thermal ALD of Ru on Ru(0001) from Ru(chd)(CO)3, then HI, then H2, doses: 10 Pa for 2 s then 100 Pa for 10 s then 100 Pa for 10 s, with 5 s purges, chd: 1,3-cyclohexadiene | a mean-field microkinetic model on optB88-vdW//rev-vdW-DF2 (worse than guessing on published processes) (remark: this model missed its lab check; the model has no sink for the precursor's carbon, so any that stays limits growth; unlimited, CVD-like growth from an endless supply of gas, with solid C favoured) | net growth per cycle (GPC) of Ru at 100 °C 2.4 atoms/nm² | net growth per cycle (GPC) of Ru at 200 °C 1900 atoms/nm² | net growth per cycle (GPC) of Ru at 300 °C 76000 atoms/nm² | net growth per cycle (GPC) of Ru at 400 °C 120000 atoms/nm²
polar o-HfO2 with 3.12% of the cations replaced by Ni and 1.56% of the O sites left vacant as compensation, zero external stress, random alloy modelled by one Hf31NiO63 SQS | r²SCAN+rVV10 (remark: not checked against measurements) | unit-cell parameter a 5.228 Å | b 5.014 Å | lattice constant c 5.055 Å
HfZrO4 (Pc), diffusion of interstitial Ga, an ordered alloy, path: the lowest for long-range travel along one line, charge +3 | r2SCAN (remark: a rival form or path lies close; not checked against measurements) | E_m(ΔV/V_0 = -1.5%, hydrostatic strain) 2.048 eV | E_m(ΔV/V_0 = +1.5%, hydrostatic strain) 2.150 eV | E_m at -2% biaxial (001) in-plane strain 1.975 eV | E_m at +2% biaxial (001) in-plane strain 2.271 eV | migration energy at -1% strain under uniaxial stress along [100] 2.083 eV | migration energy at +1% strain under uniaxial stress along [100] 2.129 eV
In_5 on clean monoclinic HfO2(-111), most stable configuration found, no reaction with the surface | PBEsol (remark: the same calculation in r2SCAN+rVV10 missed its lab check; a larger cell may hold a lower, longer shape; the flat form isn't level) | binding energy per atom relative to isolated adatoms (positive = bound) 0.62 eV | reaction energy for cluster(N) → cluster(N−1) + isolated adatom, all adsorbed 1.00 eV | E_bind per atom, free-atom reference (positive = stable) 2.04 eV | fragmentation energy into adsorbed clusters of 3 and 2 atoms 1.10 eV
gas-phase reaction SnCpCl3 → SnCl3 + Cp | PBE0-D3(BJ) | min. d(Sn-C) to the dissociating ligand, reactant structure 2.167 Å | r_max(Sn–C), leaving ligand, reactant 3.588 Å | overall Wiberg-Mayer bond order between the leaving ligand and the rest of the complex 0.89 | relaxed force constant of the bond that breaks 178 N/m | Bader charge of the leaving ligand in the reactant -0.26 e | electronic dissociation energy to frozen fragments 260 kJ/mol
2,2,6,6-tetramethyl-3,5-heptanedione (enol) adsorbed on hydroxylated monoclinic ZrO2(-111), with 4.5 bridging OH per nm², coverage 0.56 × 10¹⁴ cm⁻², molecular state | HSE06-D3//r²SCAN+rVV10 (remark: not checked against measurements; at best metastable, as a reacted form is lower in r2SCAN+rVV10) | adsorption energy (negative if bound) -1.44 eV
the reaction HN(CH3)2* → N(CH3)2* + H* on Si-terminated C54-TiSi2(111) | harmonic transition-state theory on rev-vdW-DF2 (remark: this method missed its lab check on barriers) | log₁₀ of the forward rate constant k_f (s⁻¹) at 200 °C 5.1 | log₁₀ of the forward rate constant k_f (s⁻¹) at 300 °C 6.4 | log₁₀ of the forward rate constant k_f (s⁻¹) at 400 °C 7.3 | common logarithm of the rate constant of the back reaction in s⁻¹ per site, at 300 °C and unit coverages 4.2 | log10 of the reactive sticking coefficient at 300 °C -2.5
β-Si3N4(0001) with 6.0 NH2 and 6.0 NH per nm², reaction N-H* + SiH2I2 → N-SiH2I* + HI (first ligand exchange), 1.50 nm² cell | HSE06-D3(BJ)//r²SCAN+rVV10 (remark: r2SCAN+rVV10 missed its lab check on barriers) | E_a from the adsorbed state 0.23 eV | saddle-point energy relative to the separated reactants -0.67 eV | ΔE‡_rev (adsorbed products) 0.61 eV | overall barrier height, largest energy difference between any state and a later, higher one, counting desorption 1.01 eV
the gas-phase dissociation PBr3⁺ → PBr2 + Br⁺ | ωB97M-V//ωB97X-D3(BJ) (remark: not checked against measurements) | dissociation energy D_0 4.87 eV
gaseous Mo(NtBu)2H2 | PBE0-D3(BJ) | d(Mo-N), centre to ligand 1.719 Å | d(Mo-H), centre to ligand 1.727 Å | intrinsic atomic orbital (IAO) charge of the central Mo atom 1.10 e | atoms-in-molecules (AIM) charge of the central Mo atom 1.98 e
C on an interstitial site of the asymmetric 48.9° Σ51 grain boundary (1 -4 0)/(-10 -2 7) in bcc Mo, MLIP stability rank 77/123 (rank 1 most stable), solute coverage 0.81 atoms/nm² | r2SCAN | minimum C-Mo distance 1.98 Å | Bader partial charge on the C solute -1.41 e | volume of the Voronoi polyhedron around the C solute 11.7 Å3
the gas-phase dissociative ionization e⁻ + B(OEt)3 → B(OEt)2⁺ + OEt + 2 e⁻ | PBE0-D3(BJ)//ωB97X-D3(BJ) (remark: not checked against measurements; a structure keeps a stray imaginary mode) | minimum energy thermochemically required for the reaction at 0 K 11.26 eV
GeSi3 (P-4m2), Ti in an interstitial position (Ti(i)), alloy with an ordered atomic arrangement | r2SCAN (remark: the spin is unsure; a lower state may be missing) | number of unpaired electrons in the +2 charge state 2 | number of unpaired electrons in the +1 charge state 3 | number of unpaired electrons in the 0 charge state 2 | Ti local moment for q = +2 (PAW sphere) 1.18 μB | Ti local moment for q = +1 (PAW sphere) 1.48 μB | Ti local moment for q = 0 (PAW sphere) 1.08 μB
Si0.5Ge0.5(100)-(2×1) with one Cl per dimer atom, after substituting F for 1.6 Cl per nm², reaction Cl(surface) + HF(g) → F(surface) + HCl(g), 1.23 nm² supercell | (RPA+rSE)@PBEsol//r²SCAN+rVV10 (remark: r2SCAN+rVV10 missed its lab check on metals; one random arrangement of the alloy) | average reaction energy from zero to this coverage -0.24 eV
C2H2 adsorbed on Si-terminated TaSi2(10-12) | RPBE//rev-vdW-DF2 (remark: the same calculation in rev-vdW-DF2 missed its lab check) | adsorption energy E_ads (negative = bound) -1.98 eV | formation energy relative to CH4(g) and H2(g) 2.56 eV
titanium-doped tetragonal-phase HfO2 (P42/nmc), doping level 18.8% of cation sites, zero external stress, random alloy modelled by one Hf26Ti6O64 SQS | LDA (remark: not checked against measurements; the tetragonal cell is distorted, and is tetragonal only on average) | shortest lattice parameter of the pseudocubic cell 4.969 Å | middle pseudocubic lattice parameter 4.980 Å | longest pseudocubic lattice constant 5.135 Å